Simulation summary

amorphous-phase InGaZnO4, Zn atom (neighbours O at 2.09, 2.11, 2.11 and 2.28 Å; H at 1.61 Å; nearest metal Zn at 2.75 Å; 1.61 Å from the defect) at interstitial H (charge -1; as H on metal; nearest metals Zn at 1.6 Å, Zn at 1.8 Å, In at 2.7 Å, In at 2.7 Å and Zn at 3.2 Å)
functional: DFT (r2SCAN)
remark: not checked against measurements; a learned potential made the glass; usually not the lowest form at this charge; includes a lasting rearrangement of the glass; without the cell's charged background, about 0.2 eV higher per unit of positive charge; with the core hole its sign may differ
initial-state zinc 1s core-electron binding energy minus its mean value in the film without defects: 0.53 eV
initial-state Zn 1s core-level shift (CLS) from the same atom's binding energy in the pristine structure: 0.26 eV